Crystal & Case & Method & Remark & ΔEel for the reaction [eV] & Gibbs free energy of reaction at 200 °C and 1 bar partial pressure of each gas [eV] & Gibbs free energy of reaction at 300 °C and 1 bar partial pressure of each gas [eV] & Gibbs free energy of reaction at 400 °C and 1 bar partial pressure of each gas [eV] \\
\hline
the reaction Ni(CH2CHCH2)2(g) + H2(g) → Ni(s) + 2 CH3CHCH2(g) & - & optB88-vdW//rev-vdW-DF2 & this method missed its lab check, putting depositions too far uphill & -1.66 & -1.73 & -1.79 & -1.83 \\
reaction Ru(dmbd)(CO)3(g) + 12 H2O(g) → Ru(s) + 6 CO2(g) + 3 CO(g) + 17 H2(g) & dmbd: 2,3-dimethylbutadiene & RPBE//rev-vdW-DF2 & this method missed its lab check, putting depositions too far uphill & 8.07 & -2.18 & -3.65 & -5.17 \\
balanced reaction WO₂Cl₂(g) + 3 H₂(g) ⟶ W(s) + 2 H₂O(g) + 2 HCl(g) & - & RPBE//rev-vdW-DF2 & this method missed its lab check, putting depositions too far uphill & 0.99 & 1.21 & 1.18 & 1.16 \\